DFT results

We ran HSE on Ti2MoHf2S5Se5 (space group Cm) (remark: doubtful: it includes the strain energy of another functional's geometry) and found that its mixing energy relative to Hf3Ti2S5Se5 and Mo3Ti2S5Se5 in the Cm structure is 27.64 meV atom⁻¹.